Simulation summary

O at the C position in 3C-silicon carbide (charge +2, no free-carrier scattering, 1e20 defects/cm³, 300 K, relaxation-time approximation) was studied in PBEsol (partly with r2SCAN force constants) + T-matrix and Boltzmann transport (remark: the same calculation in r2SCAN missed its lab check on dopants that give free carriers; the defect's scattering is probably a little low; may not be converged in the phonon mesh), where its upper cutoff frequency for 50% of the cumulative phonon thermal conductivity equals 3.6 THz and its phonon MFP at 50% thermal conductivity accumulation equals 940 nm.
Na at the Ga position in wurtzite gallium nitride [P63mc, #186] (charge -2, no free-carrier scattering, 1e20 defects/cm³, 300 K, relaxation-time approximation) was studied in PBEsol (partly with r2SCAN force constants) + T-matrix and Boltzmann transport (remark: the same calculation in r2SCAN missed its lab check on dopants that give free carriers; the defect's scattering is probably a little low), where its upper cutoff frequency for 50% of the cumulative phonon thermal conductivity equals 2.3 THz and its phonon MFP at 50% thermal conductivity accumulation equals 510 nm.